Ni5Si (Cmmm), +1.6% biaxial strain in the (001) plane
functional: PBEsol
net spin moment: 0.11 μB/atom

TaCo2 (Fd-3m), -3% [111] uniaxial strain
functional: PBEsol
net spin moment: 0.19 μB/atom

LuNi5 (P6/mmm)
functional: PBEsol
net spin moment: 0.23 μB/atom

PuIr3B2 (P6/mmm)
functional: r²SCAN
net spin moment: 0.88 μB/atom